DFT results

* Ga2YInAl2N6 (space group Cm): GGA-PBE (remark: doubtful: it includes the strain energy of another functional's geometry) alloy formation enthalpy from the C2/m parent compounds GaInAlN$_{3}$ and GaYAlN$_{3}$ -1.053 meV per atom